Computed values

| formula | symmetry | functional | specific surface energy [J/m²] |
|---|---|---|---|
| (010) K2Ir3Ge3 surface | Cmcm, No. 63 | r2SCAN | 0.24 |